Calculated properties

FeCu3 in P4/mmm, (110) surface, 3.6 Å film; DFT-PBE; N(E) within ~0.2 eV of EF: 0.581 states/eV per atom; spin polarization ratio near the Fermi energy: -39.67 %; max. atomic spin moment ms: 2.851 μB
CHfNTi in No. 160, (11-20)-oriented surface, 4.7 Å slab; DFT-PBE; N(E) within ~0.2 eV of EF: 0.346 states/eV per atom
B2 CoFe, (110)-oriented surface, 12.1 Å slab; DFT-PBE; N(E) within ~0.2 eV of EF: 0.608 states/eV per atom; spin polarization ratio near the Fermi energy: -53.66 %; max. atomic spin moment ms: 2.925 μB
CMoTi in No. 156; DFT-PBE; N(E) within ~0.2 eV of EF: 0.627 states/eV per atom; mean Fermi speed: 2.081 10⁵ m/s
Fe2PdPt in No. 47, (110)-oriented surface, 4.3 Å slab; DFT-PBE; N(E) within ~0.2 eV of EF: 0.820 states/eV per atom; spin polarization ratio near the Fermi energy: -65.90 %; max. atomic spin moment ms: 3.062 μB
InY2 in No. 194, (10-10)-oriented surface, 13.8 Å slab; DFT-PBE; N(E) within ~0.2 eV of EF: 1.002 states/eV per atom
Ni3Sb2Sn2 in No. 12; DFT-PBE; N(E) within ~0.2 eV of EF: 0.396 states/eV per atom
Al5Cu in No. 10, (001)-oriented surface, 20.0 Å slab; DFT-PBEsol; N(E) within ~0.2 eV of EF: 0.373 states/eV per atom
N3TaW2 in No. 189, (10-10)-oriented surface, 8.6 Å slab; DFT-PBE (remark: doubtful); N(E) within ~0.2 eV of EF: 0.402 states/eV per atom
D022 vanadium trialuminide; DFT (r2SCAN) (remark: doubtful); N(E) within ~0.2 eV of EF: 0.157 states/eV per atom
Fe in Fm-3m, (111) surface, 3.9 Å film; DFT (LDA) (remark: doubtful); N(E) within ~0.2 eV of EF: 1.967 states/eV per atom
Fe3Ni in No. 65, (010)-oriented surface, 3.9 Å slab; DFT-PBEsol (remark: doubtful); N(E) within ~0.2 eV of EF: 1.179 states/eV per atom; spin polarization ratio near the Fermi energy: -65.44 %
C49 titanium disilicide, (100)-oriented surface, 3.5 Å slab; DFT-PBEsol; N(E) within ~0.2 eV of EF: 1.256 states/eV per atom
dibarium nitride in No. 166, (11-20)-oriented surface, 9.9 Å slab; DFT (r2SCAN); N(E) within ~0.2 eV of EF: 0.418 states/eV per atom
MoNi4 in No. 87; AM05; N(E) within ~0.2 eV of EF: 1.071 states/eV per atom
NiPtSi2 in No. 26, (010)-oriented surface, 11.5 Å slab; DFT-PBE; N(E) within ~0.2 eV of EF: 0.484 states/eV per atom
As2BrHf2I in No. 25; DFT (LDA); N(E) within ~0.2 eV of EF: 0.112 states/eV per atom
NbSe4W in No. 8, 2D form, number of layers: 1; DFT (r2SCAN); N(E) within ~0.2 eV of EF: 0.522 states/eV per atom
lanthanum monoxide in No. 225, (110)-oriented surface, 5.4 Å slab; DFT-PBEsol; N(E) within ~0.2 eV of EF: 0.782 states/eV per atom
Ge3Sn4 in No. 12, (110)-oriented surface, 8.0 Å slab; SCAN; N(E) within ~0.2 eV of EF: 0.403 states/eV per atom
AgCuZr4 in No. 12, (100)-oriented surface, 17.1 Å slab; DFT (r2SCAN); N(E) within ~0.2 eV of EF: 0.978 states/eV per atom
AlB2-type HfB2 in P6/mmm; DFT-PBEsol; N(E) within ~0.2 eV of EF: 0.096 states/eV per atom
TaSTe in R3m, sheet, 1 layer; DFT (LDA); N(E) within ~0.2 eV of EF: 1.012 states/eV per atom
CdI2-type iron(II) bromide in No. 164, 2D form, thickness of 3 layers; DFT-PBE; N(E) within ~0.2 eV of EF: 0.863 states/eV per atom; spin polarization ratio near the Fermi energy: -100 %; max. atomic spin moment ms: 3.384 μB
AlSe4V in No. 10, 2D form, thickness of 2 layers; optB86b-vdW (remark: doubtful); N(E) within ~0.2 eV of EF: 0.365 states/eV per atom
GeMoSi3W in No. 38, (010)-oriented surface, 4.6 Å slab; vdW-DF-cx; N(E) within ~0.2 eV of EF: 0.682 states/eV per atom
InBi in P4/nmm, (100) surface, 7.5 Å film; DFT-PBE; N(E) within ~0.2 eV of EF: 0.571 states/eV per atom
ZrTi4N5 in C2/m, (100) surface, 4.4 Å film; DFT (r2SCAN); N(E) within ~0.2 eV of EF: 0.346 states/eV per atom
tetragonal tungsten disilicide in No. 139, (001)-oriented surface, 3.9 Å slab; PW91; N(E) within ~0.2 eV of EF: 1.090 states/eV per atom
In, (0001) film, about 14 Å thick, with Sn for the outermost In; DFT-PBE; N(E) within ~0.2 eV of EF: 0.548 states/eV per atom
Ga2MgSc2 in No. 127, (100)-oriented surface, 10.8 Å slab; DFT (LDA); N(E) within ~0.2 eV of EF: 0.925 states/eV per atom
Ge2Ni6P in No. 189; DFT (r2SCAN); N(E) within ~0.2 eV of EF: 0.217 states/eV per atom